Computed values

the reaction cyclo[CH2CH2CH2CH2CH2CH2CH2CH]* → cyclo[CH2CH2CH2CH2CH2CH2CHCH]* + H* on Si-terminated IrSi(011) (axes b < a < c) by optB88-vdW//rev-vdW-DF2 (remark: not checked against measurements) -> reaction energy for separately adsorbed reactants and products 0.42 eV
amorphous HfO2 surface bearing 6.7 OH groups per nm², reaction OH* + MeSH → SMe* + H2O (MeSH = methanethiol), 1.19 nm² cell by r2SCAN+rVV10 (remark: not checked against measurements; one patch of a glass that a learned potential made; the product isn't quite the equation's) -> ΔE_rxn (separated reactants → adsorbed products) -0.48 eV, ΔEr for non-interacting reactants going to non-interacting products 0.11 eV
the reaction CH2CH* → CH2C* + H* on Si-terminated ZrSi2(021) (axes c < a < b) by r2SCAN+rVV10//rev-vdW-DF2 (remark: not checked against measurements) -> reaction energy for separately adsorbed reactants and products 0.33 eV
amorphous Si3N4 with 4.3 NH2 and 4.3 NH per 100 Å² of surface, reaction [C2H3O2]* + Mo(cht)(CO)3 → [C2H3O2]Mo(cht)(CO)2* + CO (Mo(cht)(CO)3 = tricarbonyl(cycloheptatriene)molybdenum) at a full inhibitor layer of acetic acid (bound by AcOH + NH2* → C2H3O2* + NH3; 4.3 per nm²), less one molecule per cell,, 1.16 nm² cell by optB88-vdW//r2SCAN+rVV10 (remark: not checked against measurements; its edge-sharing tetrahedra may be unusually reactive; one patch of a glass that a learned potential made; the separated products may be too high; the slab has a lower form) -> ΔEr for non-interacting reactants going to non-interacting products 0.79 eV
RuCl(CO)2* → Ru(CO)2* + Cl* step on ruthenium/silicon-terminated CsCl-type RuSi(110) by RPBE//rev-vdW-DF2 (remark: this method puts whole depositions too far uphill) -> reaction energy for separately adsorbed reactants and products 0.35 eV
Co(NO)(ads) → Co(ads) + NO(ads) on Co(0001) by r2SCAN+rVV10//rev-vdW-DF2 (remark: this method puts whole depositions too far uphill; a ligand is bound by another atom than usual) -> reaction energy for separately adsorbed reactants and products -0.04 eV
2×1-reconstructed Ge(100) with both atoms of each dimer terminated by one H apiece, reaction Ge-H* + SiMe3(NMe2) → Ge-SiMe3* + HNMe2 (SiMe3(NMe2) = (dimethylamino)trimethylsilane), 1.28 nm² cell by ωB97M-V//r2SCAN+rVV10 (remark: not checked against measurements) -> ΔE_rxn (separated reactants → adsorbed products) -0.44 eV, ΔEr for non-interacting reactants going to non-interacting products -0.10 eV, energy of desorption of the volatile product 0.35 eV
SiH3SiH2* → SiH3* + SiH2* on Si-terminated NiSi2(111) by rev-vdW-DF2 (remark: not checked against measurements) -> reaction energy for separately adsorbed reactants and products -0.25 eV
clean Mo(110) surface, reaction Mo(CO)6 → Mo(CO)6* (between the inhibitors) at a full inhibitor layer of C6H6 (bound by C6H6 → C6H5* + ½ H2; 2.6 per nm²), 1.54 nm² cell by r2SCAN+rVV10 (remark: not checked against measurements; the inhibitors move aside, over an unknown barrier) -> ΔE_rxn (separated reactants → adsorbed products) -2.63 eV
amorphous SiO2 surface bearing 4.1 OH groups per nm², reaction O-H* + Ru(EtCp)2 → O-Ru(EtCp)* + EtCpH (Ru(EtCp)2 = bis(ethylcyclopentadienyl)ruthenium) at a full inhibitor layer of butyl(dimethylamino)dimethylsilane (bound by SiMe2(nBu)(NMe2) + H* → SiC6H15* + C2H7N; 2.1 per nm²), less one molecule per cell,, 1.45 nm² cell by r2SCAN+rVV10 (remark: not checked against measurements; one patch of a glass that a learned potential made; the slab has a lower form) -> ΔE_rxn (separated reactants → adsorbed products) 0.44 eV
MoSi2(10-11) surface reaction SiHI2* → SiI2* + H* (hexagonal crystal structure, Si-terminated slab) by rev-vdW-DF2 (remark: not checked against measurements; the surface itself rearranges; an adsorbate has partly split) -> reaction energy for separately adsorbed reactants and products -0.48 eV
reaction Al(N(CH3)2)2(iPr-amd)* → Al(N(CH3)2)(iPr-amd)* + N(CH3)2* on Al-terminated θ-CuAl2(001), iPr-amd: N,N'-diisopropylacetamidinate by r2SCAN+rVV10//rev-vdW-DF2 (remark: this method puts whole depositions too far uphill) -> reaction energy for separately adsorbed reactants and products -0.18 eV
Si(111), with one H on each top Si atom, etch step (*Si)GeI3 + I2(g) → *SiI + GeI4(g) (I2 breaking the last Ge-Si back bond), 1.15 nm² cell by RPBE//r2SCAN+rVV10 (remark: not checked against measurements) -> energy change of reaction, separated reactants to products after desorption -1.56 eV
surface reaction CHOH* → HCO* + H* on the Si-terminated MnP-type RhSi(011) surface (axes b < a < c) by r2SCAN+rVV10//rev-vdW-DF2 (remark: not checked against measurements) -> reaction energy for separately adsorbed reactants and products -0.45 eV
TiN(111), with a full layer of F in the places of the next N, reaction F* + H2 → H* + HF, 0.93 nm² cell by r2SCAN+rVV10 (remark: not checked against measurements; the gaseous product is hardly bound there) -> ΔE_rxn (separated reactants → adsorbed products) 1.71 eV
surface reaction SiClN(C(CH3)(NCH(CH3)2))(CH(CH3)2)(ads) → SiN(C(CH3)(NCH(CH3)2))(CH(CH3)2)(ads) + Cl(ads) on δ-Ni2Si(100) with Ni termination (lattice parameters b < a < c) by RPBE//rev-vdW-DF2 (remark: not checked against measurements; the surface itself rearranges) -> reaction energy for separately adsorbed reactants and products -0.54 eV
CCCC(ads) → 2 C2(ads) on CoSi(100) with Co/Si termination by r2SCAN+rVV10//rev-vdW-DF2 (remark: not checked against measurements; the slab's lower magnetic state isn't used) -> reaction energy for separately adsorbed reactants and products -0.54 eV
CH3NC(CH3)NCH2(ads) → CH3NC(CH3)NCH(ads) + H(ads) on the Ir(111) surface by optB88-vdW//rev-vdW-DF2 (remark: not checked against measurements) -> reaction energy for separately adsorbed reactants and products 0.19 eV
splitting of Ru(C2H5)(CO)* into co-products Ru(C2H5)* and CO* on the (0001) face of ruthenium by r2SCAN+rVV10//rev-vdW-DF2 (remark: this method puts whole depositions too far uphill) -> reaction energy for separately adsorbed reactants and products -0.06 eV
monoclinic ZrO2(-111), hydroxylated (4.5 bridging OH per nm²), reaction O-H* + Ru(chd)(CO)3 → O-Ru(CO)3(chd·H)* (Ru(chd)(CO)3 = tricarbonyl(1,3-cyclohexadiene)ruthenium), 1.33 nm² cell by HSE06-D3(BJ)//r2SCAN+rVV10 (remark: not checked against measurements) -> ΔE_rxn (separated reactants → adsorbed products) -0.39 eV
cleavage of hydrogen from surface-bound CNH2, with CNH and H both staying adsorbed, on Al3Ta(110) terminated by aluminum by RPBE//rev-vdW-DF2 (remark: not checked against measurements) -> reaction energy for separately adsorbed reactants and products 0.38 eV
CH2CCH* dissociation into CH2C* and CH* on the Al/Sc-terminated Al3Sc(111) surface by r2SCAN+rVV10//rev-vdW-DF2 (remark: not checked against measurements) -> reaction energy for separately adsorbed reactants and products 0.22 eV
reaction 2 NH* → NH2* + N* on Mo/N-terminated β-Mo2N(001) by optB88-vdW//rev-vdW-DF2 (remark: not checked against measurements) -> reaction energy for separately adsorbed reactants and products 0.20 eV
amorphous Ta2O5 surface bearing 4.7 OH groups per nm², reaction MoCl5 → MoCl4* + Cl* at a full inhibitor layer of acetylacetone (enol) (bound by Hacac + OH* → C5H7O2* + H2O; 3.1 per nm²), 1.27 nm² cell by optB88-vdW//r2SCAN+rVV10 (remark: not checked against measurements; a product has no bond to the surface, and might desorb; a surface atom is drawn up, over an unknown barrier; one patch of a glass that a learned potential made; other bonds change too; the slab has a lower form) -> ΔE_rxn (separated reactants → adsorbed products) -2.44 eV